Simulation summary

Ag$_{2}$PbS$_{2}$ (space group P$\bar{3}$m1) (with the lattice vectors of BaAg$_{2}$S$_{2}$) was studied in GGA-PBEsol, where its calculated energy gap equals 0.20 eV.
GeS$_{2}$ (space group I$\bar{4}$2d) was studied in HLE17, where its calculated energy gap equals 3.00 eV. In the lab, GeS2 (amorphous) shows an optical gap of 3.07 eV.
Cs2K2AgAuSb2 (space group P-1) was studied in HSE, where its calculated energy gap equals 1.38 eV.
Within HSE, TaAuF$_{6}$ (space group P4$_{2}$/mcm) is found to have a calculated energy gap of 3.61 eV.
Be$_{2}$RaAsP (space group Cmcm) was studied in DD-r2SCANH, where its calculated energy gap equals 1.13 eV.
Within PBEsol0, TaNaLi$_{2}$S$_{4}$ (space group P$\bar{4}$2m) (+1.5% biaxial strain parallel to (001)) is found to have a calculated energy gap of 4.85 eV.
AuAsO$_{4}$ (space group I$\bar{4}$) was studied in HSE, where its calculated energy gap equals 3.74 eV.
open-framework Si (Si24) (+0.5% biaxial strain parallel to (010)) was studied in GFN1-xTB (tight binding), where its calculated energy gap equals 0.46 eV. In experiments on unstrained Si (orthorhombic o-Si24 (CAS zeolite type), Cmcm), the band gap is 1.3 eV (quasidirect, approximate).